DFT results

[r2SCAN+rVV10] unpassivated W(110) surface, reaction Cl* + SiMe3* → SiMe3Cl (ligand's removal by a reducing agent's fragment; following SiMe3Cl → SiMe3* + Cl*; the grafted Si is bonded to three W of the surface), 1.13 nm² slab cell: TS bond length of the longer of the two C–W bonds that are cleaved = 5.48 Å, lower bound on the imaginary vibrational wavenumber of the transition state = 165 cm⁻¹